compound  case  method  remark  result
amorphous SiO2 with 4.1 OH per 100 Å² of surface  reaction O-H* + TiI4 → O-TiI3* + HI, in-plane cell area 1.45 nm², pressure of the gas 10 Pa  transition-state theory on HSE06-D3(BJ)//r2SCAN+rVV10  r2SCAN+rVV10 missed its lab check on sticking probabilities; a lower path may exist; one patch of a glass that a learned potential made; the slab has a lower form  Arrhenius activation energy for reaction from the adsorbed state (250 °C) 0.35 eV; log k (base 10, k in s⁻¹) for the surface reaction from the adsorbed state at 250 °C 8.9; log10 of the reverse rate constant in s⁻¹ at 250 °C 6.6; log10 of the reaction probability at 250 °C -0.2
NH2/NH-terminated amorphous Si3N4 (4.3 NH2/nm², 4.3 NH/nm²)  reaction [C2H3O2]* + Ru(C6H6)(chd) → [C2H3O2]Ru(C6H6)* + chd (Ru(C6H6)(chd) = (benzene)(1,3-cyclohexadiene)ruthenium) at a full inhibitor layer of acetic acid (bound by AcOH + NH2* → C2H3O2* + NH3; 4.3 per nm²), in-plane cell area 1.16 nm², pressure of the gas 10 Pa  transition-state theory on rev-vdW-DF2//r2SCAN+rVV10  not checked against measurements; from a constrained structure, not a true saddle; its edge-sharing tetrahedra may be unusually reactive; one patch of a glass that a learned potential made; the slab has a lower form; the true top may be higher; with estimated vibrations  Arrhenius activation energy for reaction from the adsorbed state (250 °C) 3.48 eV; log k (base 10, k in s⁻¹) for the surface reaction from the adsorbed state at 250 °C -20.2; log10 of the reaction probability at 250 °C -32.4